Computed values

| Compound | Theory | Bond dissociation enthalpy at 298 K [kJ/mol] | Gibbs energy of reaction at 298 K and 1 bar [kJ/mol] | Gibbs energy of reaction at 500 K and 1 bar [kJ/mol] | Gibbs energy of reaction at 700 K and 1 bar [kJ/mol] |
|---|---|---|---|---|---|
| the gas-phase reaction SbMe2(iPr) → SbMe2 + iPr | ωB97M-V//PBE0-D3(BJ) | 221.1 | 164 | 125 | 87 |